First-principles data

When a surface Si atom (bonded to 3 Co and 3 Si, and to Cl of the adsorbate; level with the adsorbate-free surface's top heavy atom) beside reacted SiH3Cl (split into SiH3 (on Co and Si) and Cl (on Co and Si)) on CoSi$_2$(111) without adsorbates, its outer trilayer consisting of one Co plane between two Si planes (adsorbate coverage of 0.91 per nm²) is calculated with r2SCAN+rVV10 (remark: other products may be lower), the shortest bond length Si-Co is 2.20 Å, the longest bond length Si-Co is 2.31 Å, the shortest bond length Si-Si is 2.58 Å, the longest bond length Si-Si is 2.60 Å and the bond length Si-Cl (to the adsorbate) is 2.19 Å.